A neutral Ta vacancy defect (Vac_{Ta}) (next to 8 Ta) in Ta3W (P4/mmm, #123) (32-atom simulation cell) was studied in DFT-r2SCAN, where its mean outward displacement of first-shell atoms from the defect site equals -0.106 Å and its maximum host-atom displacement equals 0.106 Å.
Within DFT-r2SCAN, a neutral Zr vacancy defect (Vac_{Zr}) in Zr6NO (P-31c, #163) (32-atom simulation cell) is found to have a mean outward displacement of first-shell atoms from the defect site of 0.174 Å and a maximum host-atom displacement of 0.206 Å.
A neutral C vacancy defect (Vac_{C}) (site 1 of 2) in Zr4GaC3 (P63/mmc, #194) (48-atom simulation cell) was studied in DFT-r2SCAN, where its mean outward displacement of first-shell atoms from the defect site equals 0.104 Å and its maximum host-atom displacement equals 0.105 Å.
Within DFT-r2SCAN, a neutral Cu vacancy (next to 3 Sb) in Ca2Cu2AsSb (P-6m2) (24-atom cell) is found to have a mean outward displacement of first-shell atoms from the defect site of -0.103 Å and a maximum host-atom displacement of 0.103 Å.